Calculations on Sn2Mg4LiB6 (#164) with r²SCAN+rVV10 yield a formation energy of -0.17 eV per atom.
Calculations on LaRhSi (P213) with r²SCAN yield a formation energy of -1.05 eV per atom.
With r²SCAN+rVV10, we obtain for NbCsSe3 (#36) a formation energy of -1.17 eV per atom.
Calculations on Pt3GeSi5 (#44) with GGA-PBE yield a formation energy of -0.40 eV per atom.
With HSE, we obtain for CsCuMgSe2 (I-4m2) a formation energy of -1.13 eV per atom.
Calculations on Sr2BaGe2N2 (#11) with r²SCAN+rVV10 yield a formation energy of -0.85 eV per atom.
With r²SCAN, we obtain for Rh3GdB2 (#191) a formation energy of -0.75 eV per atom.
Calculations on PdMg2O4 (#74) with r²SCAN yield a formation energy of -1.94 eV per atom.
Calculations on Heusler SnNi2Mg with r²SCAN yield a formation energy of -0.23 eV per atom.
Calculations on BeNa2F4 (#87) with r²SCAN yield a formation energy of -3.15 eV per atom.
Calculations on AgLiTe (#129) with r²SCAN+rVV10 yield a formation energy of -0.61 eV per atom.
Calculations on SCl6 (#148) with r²SCAN+rVV10 yield a formation energy of -0.10 eV per atom.
With r²SCAN, we obtain for PtNaH (#123) a formation energy of -0.19 eV per atom.
With r²SCAN, we obtain for AlBe2CN (#160) a formation energy of -0.76 eV per atom.
In the lab, CuGaTe2 (I-42d) shows a formation enthalpy of -168.2 kJ/mol, or -0.4358 eV/atom. Calculations on chalcopyrite CuGaTe2 (I-42d) with r²SCAN+rVV10 yield a formation energy of -0.32 eV per atom.
With GGA-PBE, we obtain for Ga3Re (#176) a formation energy of 0.17 eV per atom.
Calculations on BiCs2Br5 (#62) with r²SCAN+rVV10 yield a formation energy of -1.49 eV per atom.
When NaVO3 (phase not stated) is measured, the formation enthalpy is -1145 kJ/mol, or -2.373 eV/atom (monoclinic). With r²SCAN, we obtain for NaVO3 (Cm) a formation energy of -2.43 eV per atom.
Calculations on Au2MgO4 (#10) with r²SCAN yield a formation energy of -0.84 eV per atom.
With r²SCAN, we obtain for KBr2ClO2 (#5) a formation energy of -0.49 eV per atom.
Calculations on schiavinatoite (NbBO4) with r²SCAN+D4 yield a formation energy of -2.84 eV per atom.
With r²SCAN+rVV10, we obtain for BiBrF2 (#11) a formation energy of -2.02 eV per atom.
With r²SCAN+rVV10, we obtain for PbHg2S2Br2 (I212121) a formation energy of -0.55 eV per atom.
Calculations on CuRu2Zr2Sc (#164) with GGA-PBE yield a formation energy of -0.51 eV per atom.